DFT results

Ce-doped tetragonal HfO2 (P42/nmc) with 6.25% of the cation sites substituted (in-plane cell vectors of the polar phase's (001) plane scaled by 0% biaxial strain, own orientation of lowest energy, one special quasi-random Hf30Ce2O64 cell) was studied in PBEsol (remark: the same calculation in r2SCAN+rVV10 missed its lab check), where its film energy relative to the polar orthorhombic phase (Pca2_1) film equals 65.4 meV per formula unit. Within r²SCAN+rVV10, antipolar orthorhombic Pbca Hf0.5Zr0.5O2 with a cerium cation fraction of 6.25% (in-plane cell vectors of the polar phase's (001) plane scaled by -2% biaxial strain, own orientation of lowest energy, one special quasi-random Hf15Zr15Ce2O64 cell) (remark: not checked against measurements) is found to have a film energy relative to the polar orthorhombic phase (Pca2_1) film of -42.2 meV per formula unit. Within r²SCAN+rVV10, HfO2 + 3.12 at.% Ba (cation basis), orthorhombic Pbca, antipolar, with 1.56% of O sites empty to balance the dopant charge (in-plane cell vectors of the polar phase's (111) plane scaled by -2% biaxial strain, own orientation of lowest energy, one special quasi-random Hf31BaO63 cell) (remark: not checked against measurements) is found to have a film energy relative to the polar orthorhombic phase (Pca2_1) film of -32.4 meV per formula unit. Within HSE06 on r²SCAN+rVV10 geometries, Al-doped m-Hf0.5Zr0.5O2 (P21/c), 6.25 cat% Al, with 1.56% compensating O vacancies (in-plane cell vectors of the polar phase's (001) plane scaled by 0% biaxial strain, own orientation of lowest energy, one special quasi-random Hf15Zr15Al2O63 cell) (remark: not checked against measurements) is found to have a film energy relative to the polar orthorhombic phase (Pca2_1) film of -46.5 meV per formula unit. Within HSE06 on r²SCAN+rVV10 geometries, HfO2, polar orthorhombic phase (Pca21) (in-plane lattice fixed to the polar phase's (101) plane at -3% biaxial strain, most stable orientation of this phase) (remark: not checked against measurements) is found to have a film energy relative to the polar orthorhombic phase (Pca2_1) film of 0.0 meV per formula unit. Within r2SCAN, Ti-doped monoclinic ZrO2 (P21/c) with 6.25% of cation sites substituted (in-plane cell vectors of the polar phase's (001) plane scaled by -3% biaxial strain, own orientation of lowest energy, one special quasi-random Zr30Ti2O64 cell) (remark: not checked against measurements) is found to have a film energy relative to the polar orthorhombic phase (Pca2_1) film of -47.9 meV per formula unit. Within PBEsol, Ge-doped tetragonal Hf0.5Zr0.5O2 (P42/nmc) with 6.25% of the cation sites substituted (in-plane cell vectors of the polar phase's (001) plane scaled by -2% biaxial strain, own orientation of lowest energy, one special quasi-random Hf15Zr15Ge2O64 cell) (remark: the same calculation in r2SCAN+rVV10 missed its lab check) is found to have a film energy relative to the polar orthorhombic phase (Pca2_1) film of 1.9 meV per formula unit. Within r²SCAN+rVV10, Si-doped orthorhombic Pbcn HfO2 with 6.25% of cation sites doped (in-plane cell vectors of the polar phase's (001) plane scaled by 0% biaxial strain, own orientation of lowest energy, one special quasi-random Hf30Si2O64 cell) (remark: not checked against measurements) is found to have a film energy relative to the polar orthorhombic phase (Pca2_1) film of 76.1 meV per formula unit. polar orthorhombic (Pca21) HfO2 with Mg on 3.12% of the cation sites and compensating vacancies on 1.56% of the O sites (clamped to the polar phase's (001) plane at -2% biaxial strain, in its own lowest orientation, one quasi-random Hf31MgO63 cell) was studied in HSE06 on r²SCAN+rVV10 geometries (remark: not checked against measurements), where its film energy relative to the polar orthorhombic phase (Pca2_1) film equals -35.0 meV per formula unit. Ga-doped tetragonal (P42/nmc) Hf0.5Zr0.5O2 with Ga on 6.25% of cation sites and compensating vacancies on 1.56% of O sites (in-plane cell vectors of the polar phase's (111) plane scaled by +1% biaxial strain, own orientation of lowest energy, one special quasi-random Hf15Zr15Ga2O63 cell) was studied in HSE06 on r²SCAN+rVV10 geometries (remark: the same calculation in r2SCAN+rVV10 missed its lab check; the tetragonal cell is distorted, and is tetragonal only on average), where its film energy relative to the polar orthorhombic phase (Pca2_1) film equals 15.6 meV per formula unit. Ba-doped m-ZrO2 (P21/c), 3.12 cat% Ba, with 1.56% compensating O vacancies (in-plane cell vectors of the polar phase's (001) plane scaled by +3% biaxial strain, own orientation of lowest energy, one special quasi-random Zr31BaO63 cell) was studied in LDA (remark: not checked against measurements), where its film energy relative to the polar orthorhombic phase (Pca2_1) film equals -84.7 meV per formula unit. Within PBEsol, Ti-doped monoclinic HfO2 (P21/c) with 6.25% of cation sites substituted (in-plane cell vectors of the polar phase's (111) plane scaled by -1% biaxial strain, own orientation of lowest energy, one special quasi-random Hf30Ti2O64 cell) (remark: not checked against measurements; the monoclinic phase is strongly distorted) is found to have a film energy relative to the polar orthorhombic phase (Pca2_1) film of 6.6 meV per formula unit. Within HSE06 on r²SCAN+rVV10 geometries, HfO2 + 6.25 at.% Al (cation basis), orthorhombic Pbca, antipolar, with 1.56% of O sites empty to balance the dopant charge (in-plane cell vectors of the polar phase's (001) plane scaled by +1% biaxial strain, own orientation of lowest energy, one special quasi-random Hf30Al2O63 cell) (remark: not checked against measurements) is found to have a film energy relative to the polar orthorhombic phase (Pca2_1) film of 12.8 meV per formula unit. Within LDA, Sc-doped m-Hf0.5Zr0.5O2 (P21/c), 6.25 cat% Sc, with 1.56% compensating O vacancies (in-plane cell vectors of the polar phase's (111) plane scaled by +1% biaxial strain, own orientation of lowest energy, one special quasi-random Hf15Zr15Sc2O63 cell) (remark: not checked against measurements) is found to have a film energy relative to the polar orthorhombic phase (Pca2_1) film of 26.1 meV per formula unit. Within r²SCAN+rVV10, the polar Pca2₁ phase of ZrO2 with 6.25 cat.% Y and compensating vacancies on 1.56% of O sites (in-plane cell vectors of the polar phase's (001) plane scaled by +3% biaxial strain, own orientation of lowest energy, one special quasi-random Zr30Y2O63 cell) (remark: not checked against measurements) is found to have a film energy relative to the polar orthorhombic phase (Pca2_1) film of -23.7 meV per formula unit. Within LDA, Mg-doped m-Hf0.5Zr0.5O2 (P21/c), 3.12 cat% Mg, with 1.56% compensating O vacancies (in-plane cell vectors of the polar phase's (111) plane scaled by +1% biaxial strain, own orientation of lowest energy, one special quasi-random Zr16Hf15MgO63 cell) (remark: not checked against measurements) is found to have a film energy relative to the polar orthorhombic phase (Pca2_1) film of 23.0 meV per formula unit. ZrO2, polar orthorhombic phase (Pca21) (in-plane lattice fixed to the polar phase's (001) plane at +2% biaxial strain, most stable orientation of this phase) was studied in PBEsol (remark: not checked against measurements), where its film energy relative to the polar orthorhombic phase (Pca2_1) film equals -10.3 meV per formula unit. Within PBEsol, Hf0.5Zr0.5O2, polar orthorhombic phase (Pca21) (in-plane cell vectors of the polar phase's (111) plane scaled by +3% biaxial strain, own orientation of lowest energy, one special quasi-random Hf16Zr16O64 cell) (remark: not checked against measurements) is found to have a film energy relative to the polar orthorhombic phase (Pca2_1) film of 0.0 meV per formula unit. Within PBEsol, Ca-doped tetragonal (P42/nmc) ZrO2 with Ca on 3.12% of cation sites and compensating vacancies on 1.56% of O sites (in-plane cell vectors of the polar phase's (111) plane scaled by -2% biaxial strain, own orientation of lowest energy, one special quasi-random Zr31CaO63 cell) (remark: the same calculation in r2SCAN+rVV10 missed its lab check) is found to have a film energy relative to the polar orthorhombic phase (Pca2_1) film of -7.9 meV per formula unit. Ca-doped tetragonal (P42/nmc) HfO2 with Ca on 3.12% of cation sites and compensating vacancies on 1.56% of O sites (in-plane cell vectors of the polar phase's (111) plane scaled by 0% biaxial strain, own orientation of lowest energy, one special quasi-random Hf31CaO63 cell) was studied in HSE06 on r²SCAN+rVV10 geometries (remark: the same calculation in r2SCAN+rVV10 missed its lab check; the tetragonal cell is distorted, and is tetragonal only on average), where its film energy relative to the polar orthorhombic phase (Pca2_1) film equals 49.1 meV per formula unit. Within HSE06 on r²SCAN+rVV10 geometries, the polar Pca2₁ phase of Hf0.5Zr0.5O2 with 3.12 cat.% Ca and compensating vacancies on 1.56% of O sites (in-plane cell vectors of the polar phase's (001) plane scaled by +1% biaxial strain, own orientation of lowest energy, one special quasi-random Zr16Hf15CaO63 cell) (remark: not checked against measurements) is found to have a film energy relative to the polar orthorhombic phase (Pca2_1) film of -4.7 meV per formula unit. antipolar orthorhombic Pbca Hf0.5Zr0.5O2 with a silicon cation fraction of 6.25% (in-plane cell vectors of the polar phase's (001) plane scaled by -3% biaxial strain, own orientation of lowest energy, one special quasi-random Hf15Zr15Si2O64 cell) was studied in PBEsol (remark: not checked against measurements), where its film energy relative to the polar orthorhombic phase (Pca2_1) film equals -21.8 meV per formula unit. Within r²SCAN+rVV10, Ge-doped tetragonal ZrO2 (P42/nmc) with 6.25% of the cation sites substituted (in-plane cell vectors of the polar phase's (001) plane scaled by -1% biaxial strain, own orientation of lowest energy, one special quasi-random Zr30Ge2O64 cell) (remark: this method missed its lab check) is found to have a film energy relative to the polar orthorhombic phase (Pca2_1) film of -16.9 meV per formula unit. Within r²SCAN+rVV10, HfO2 + 3.12 at.% Sr (cation basis), orthorhombic Pbca, antipolar, with 1.56% of O sites empty to balance the dopant charge (in-plane cell vectors of the polar phase's (001) plane scaled by -3% biaxial strain, own orientation of lowest energy, one special quasi-random Hf31SrO63 cell) (remark: not checked against measurements) is found to have a film energy relative to the polar orthorhombic phase (Pca2_1) film of -93.3 meV per formula unit.